L12 LaPd3 (Pm-3m), interstitial H / DFT-r2SCAN / single-atom hydrogen binding energy in the host 0.15 eV / excess volume of the cell with one added H atom over the pristine cell 3.7 Å³ / total magnetic moment of the cell with one extra H atom relative to the pristine cell 0.00 μ_B
Hf3Mo2C4 (C2/m) / DFT-r2SCAN / decomposition energy ΔEd (compound minus competing phases) 49 meV atom⁻¹ / N(EF) 0.40 per eV per atom